Computed values

Sr2IrH5 [I4mm], +1.2% uniaxial strain along [001] by GGA-PBEsol => lowest optical-branch frequency at the BZ center (negative for an imaginary mode) 112.2 cm^-1
hexagonal KYPo2 [P63/mmc, #194] by r²SCAN => lowest optical-branch frequency at the BZ center (negative for an imaginary mode) 22.89 cm^-1, ⟨ε∞⟩ 6.758, static refractive index n(0) averaged over directions 2.600, birefringence Δn (ne − no) -0.422
As4S3O [P1], -1.5% biaxial strain in the (001) plane by rVV10 => lowest optical-branch frequency at the BZ center (negative for an imaginary mode) 45.84 cm^-1
Ba2TaSnO6 [P4/mmm], -0.75% uniaxial strain along [110] by MACE-MPA-0 (machine-learned potential) => lowest optical-branch frequency at the BZ center (negative for an imaginary mode) -38.25 cm^-1
Y5AlN6 [Cmmm] by PET-OMat-S (machine-learned potential) => lowest optical-branch frequency at the BZ center (negative for an imaginary mode) -298.4 cm^-1
tetragonal CaAuHg3 [I4mm, #107] by HSE12s => lowest optical-branch frequency at the BZ center (negative for an imaginary mode) 33.95 cm^-1
Cs2TlCl3 [Immm] by r²SCAN => lowest optical-branch frequency at the BZ center (negative for an imaginary mode) -48.08 cm^-1, ⟨ε∞⟩ 2.759, static refractive index n(0) averaged over directions 1.661
tetragonal AgCuCdSiSe4 [I-4, #82], ε_[110] = +3.6%, uniaxial by r²SCAN => lowest optical-branch frequency at the BZ center (negative for an imaginary mode) 32.64 cm^-1